Computed values

amorphous form of Ga₂O₃, O atom (bonded to 3 Ga; 3.44 Å from the defect) at an O vacancy (charge 0; the missing O was bonded to 3 Ga; nearest metals Ga at 1.5 Å, Ga at 1.6 Å, Ga at 2.2 Å, Ga at 3.4 Å and Ga at 3.5 Å)
functional: HSE06 on r2SCAN geometries
remark: such values missed their lab check; a learned potential made the glass
¹⁷O quadrupole coupling C_Q (eQV_zz/h): 6.07 MHz

amorphous InGaZnO4 (cooled at 270 K/ps), O atom (bonded to 1 In, 1 Ga and 1 Zn; 3.40 Å from the defect) at an O vacancy (charge 0; the missing O was bonded to 2 Ga and 1 Zn; nearest metals Zn at 1.6 Å, Ga at 1.8 Å, Ga at 1.8 Å, Zn at 3.2 Å and In at 3.4 Å)
functional: LAK on r2SCAN geometries
remark: such values missed their lab check; a learned potential made the glass
¹⁷O quadrupole coupling C_Q (eQV_zz/h): -4.90 MHz

a-InGaZnO (In:Ga:Zn = 2:1:1), O atom (bonded to 3 Ga and 1 Zn; to 2 Ga and 1 Zn without the defect; 2.80 Å from the defect) at interstitial H (charge -1; as a hydroxyl; nearest metals Ga at 2.4 Å, Ga at 2.7 Å, In at 2.7 Å, Ga at 2.8 Å and Ga at 3.1 Å)
functional: HSE06 on r2SCAN geometries
remark: such values missed their lab check; a learned potential made the glass; the structure isn't a minimum in HSE06; it may ionize in a larger cell; metals trap two of the electrons, and in HSE06 such forms are almost never as stable as charge +1
¹⁷O quadrupole coupling C_Q (eQV_zz/h): 4.06 MHz

a-InGaZnO (In:Ga:Zn = 1:1:2), O atom (bonded to 1 Ga and 3 Zn; 3.52 Å from the defect) at an O vacancy (charge +2; the missing O was bonded to 1 In, 1 Ga and 2 Zn; nearest metals Zn at 1.8 Å, In at 2.3 Å, Zn at 2.5 Å, Zn at 3.0 Å and Ga at 3.1 Å)
functional: r2SCAN meta-GGA
remark: such values missed their lab check; a learned potential made the glass; includes a lasting rearrangement of the glass
¹⁷O quadrupole coupling C_Q (eQV_zz/h): -2.66 MHz
asymmetry parameter of the nuclear quadrupole interaction: 0.53